We ran a collision-limit estimate on PBE0-D3(BJ) on the gas-phase reaction ZnMeI → ZnMe + I (remark: not checked against measurements) and found that its upper-bound log10 k(p→∞) at 200 °C, with k in s⁻¹ is -20.2, its upper-bound log10 k(p→∞) at 300 °C, with k in s⁻¹ is -13.8 and its upper-bound log10 k(p→∞) at 400 °C, with k in s⁻¹ is -9.3.
We ran r²SCAN on tetragonal TaGa$_3$ in I4/mmm (DFT-r2SCAN optimised crystal structure) and found that its average carrier speed at the Fermi level is 5.36 ×10⁵ m/s.
When the second transition state in the aqueous cleavage of the Sn-O bond of Sn(CH3)(OH)2-OSn(OH)2CH3 (a cluster model of a tin-oxo resist) by HF2⁻ with NH4⁺ (3 further explicit waters, etchant at 1 mol/L, its parts already together, a path on which the metal first binds the new group; at this point: Sn-F forms) is calculated with B3LYP-D4/C-PCM, the internuclear distance of the scissile Sn–O bond to the leaving group is 1.996 Å, the imaginary-mode frequency ν$_i$ (magnitude) is 56 cm⁻¹, the length of the forming Sn–F bond is 3.154 Å and the entering group–reaction centre–leaving group angle is 70 °.
When GeCl2 adsorbed on bare Cu(111) (coverage 1.14 per nm², intact) is calculated with vdW-DF2 (remark: the same calculation in r2SCAN+rVV10 missed its lab check; at best metastable, as a reacted form is lower in r2SCAN+rVV10), the E$_{ad}$ (negative values indicate attraction to the surface) is -0.90 eV.